When BeMgTe$_{2}$ (I$\bar{4}$2d) is calculated with PBEsol, with HSE06's band energies, the weighted hole mobility, the mobility times the density-of-states mass to the power 3/2 is 58 cm²/(V s) and the hole mobility in the basal plane, where the crystal is tetragonal, trigonal or hexagonal is 100 cm²/(V s).
When ilmenite-type MgGeO3 (R-3) is calculated with PBEsol, with HSE06's band energies, the weighted hole mobility, the mobility times the density-of-states mass to the power 3/2 is 160 cm²/(V s) and the hole mobility in the basal plane, where the crystal is tetragonal, trigonal or hexagonal is 7 cm²/(V s).